HISS predicts that V_Si near the SiO2/4H-SiC(1-100) interface (in 4H-SiC, d = 3.7 Å from interface 1, site CN = 4 (C)) (remark: one site in one model; the same calculation in HSE06 missed its lab check) has a U_eff (q = -2) of 0.53 eV and a U_eff (q = -3) of 0.52 eV.